Y2Rh4ZnGa3 (space group P-4m2); r²SCAN; real part of the dielectric function at 633 nm: -3.6; ε2 at 633 nm: 18
MgCoIn2 (space group Cmcm); r²SCAN; shear elastic modulus: 33.3 GPa; elastic modulus: 85.7 GPa; transverse contraction ratio: 0.29; mass per unit volume: 6.80 g cm⁻³; hydrostatic bulk modulus: 64.3 GPa; Ranganathan–Ostoja-Starzewski anisotropy index: 2.0